First-principles data

tetragonal InPd₆La in P4/mmm, Sn atom occupying an In lattice site, 1 in every 4 substituted / r2SCAN meta-GGA / lattice parameter along the a axis 4.139 Å / lattice parameter c 8.075 Å / mean dopant-site bond length (CN = 12) 2.841 Å / change in cell volume per atom 0.018 %
wurtzite InAs in P63mc, Cr substituting for In, 1 in 18 / r2SCAN meta-GGA / lattice parameter along the a axis 4.301 Å / lattice parameter c 7.040 Å / mean dopant-site bond length (CN = 4) 2.483 Å / change in cell volume per atom -1.000 %
tetragonal NiRuCa₂Ge₂ in P-4m2 / r2SCAN meta-GGA / lattice parameter along the a axis 4.109 Å / lattice parameter c 6.950 Å
rhombohedral SnInBr₃ in R3c, Cd atom occupying an In lattice site, 1 in every 6 substituted / DFT (PBEsol) / lattice parameter along the a axis 7.614 Å / lattice parameter c 21.07 Å / mean dopant-site bond length (CN = 6) 2.843 Å / change in cell volume per atom -2.292 %
Ba5Zn4Ga in P4/mmm / r2SCAN meta-GGA / lattice parameter along the a axis 4.076 Å / lattice parameter c 20.43 Å / volumetric mass density 4.981 g/cm^3 / average nearest-neighbor distance 3.524 Å / minimum interatomic distance 3.514 Å
monoclinic CuRbTe₃ in C2/c / r2SCAN meta-GGA / lattice parameter along the a axis 8.014 Å / b-axis lattice constant 10.70 Å / lattice parameter c 7.916 Å / volumetric mass density 5.350 g/cm^3 / average nearest-neighbor distance 2.845 Å / angle between the a and c axes of the conventional cell 103.4 degrees
wolframite-type TaScO₄, vanadium atom occupying a Sc lattice site, 1 in every 4 substituted / HSE06 hybrid DFT / lattice parameter along the a axis 4.757 Å / b-axis lattice constant 5.665 Å / lattice parameter c 5.093 Å / mean dopant-site bond length (CN = 6) 2.043 Å / change in cell volume per atom -1.562 %
orthorhombic NiRh₄Sr₂Sb₃ in C222, Pt atom occupying a Rh lattice site (site 2 of 3), 1 in every 12 substituted / r2SCAN meta-GGA / lattice parameter along the a axis 6.267 Å / b-axis lattice constant 6.226 Å / lattice parameter c 10.71 Å / mean dopant-site bond length (CN = 4) 2.679 Å / change in cell volume per atom 0.504 %
monoclinic HfSi₂ in C2/c, Ni atom occupying a Si lattice site (next to 6 Hf and 2 Si), 1 in every 20 substituted / r2SCAN meta-GGA / lattice parameter along the a axis 3.664 Å / b-axis lattice constant 14.49 Å / lattice parameter c 3.652 Å / mean dopant-site bond length (CN = 8) 2.640 Å / change in cell volume per atom -0.212 %
tetragonal Al₄NiCoIr₂ in P4/mmm / r2SCAN meta-GGA / lattice parameter along the a axis 4.180 Å / lattice parameter c 5.823 Å
orthorhombic AgPSe in Pnma / r2SCAN meta-GGA / lattice parameter along the a axis 12.42 Å / b-axis lattice constant 3.656 Å / lattice parameter c 6.024 Å / volumetric mass density 5.289 g/cm^3 / average nearest-neighbor distance 2.294 Å / minimum interatomic distance 2.238 Å
monoclinic Co₄Hf₃Ge₄ in C2/m, Ti atom occupying a Hf lattice site (6-fold site), 1 in every 9 substituted / r2SCAN meta-GGA / lattice parameter along the a axis 7.569 Å / b-axis lattice constant 12.76 Å / lattice parameter c 3.787 Å / mean dopant-site bond length (CN = 6) 2.674 Å / change in cell volume per atom -0.616 %
monoclinic IrCuS₂ in C2/m / HSE06 hybrid DFT / lattice parameter along the a axis 12.42 Å / b-axis lattice constant 3.565 Å / lattice parameter c 6.278 Å / volumetric mass density 7.872 g/cm^3 / average nearest-neighbor distance 2.277 Å / angle between the a and c axes of the conventional cell 103.9 degrees
rock-salt ZnO, vanadium atom occupying a Zn lattice site, x_V = 12.5% / r2SCAN meta-GGA / lattice parameter along the a axis 4.279 Å / mean dopant-site bond length (CN = 6) 2.151 Å / change in cell volume per atom 0.806 %
Sc3ZnO in P63/m, C substituting for O, 1 in 6 / r2SCAN meta-GGA / lattice parameter along the a axis 6.153 Å / lattice parameter c 5.192 Å / mean dopant-site bond length (CN = 6) 2.195 Å / change in cell volume per atom 1.767 %
orthorhombic K₃H₂F in Immm, Se atom occupying a F lattice site, 1 in every 5 substituted / HSE06 hybrid DFT / lattice parameter along the a axis 4.067 Å / b-axis lattice constant 5.687 Å / lattice parameter c 11.90 Å / mean dopant-site bond length (CN = 6) 3.122 Å / change in cell volume per atom 7.295 %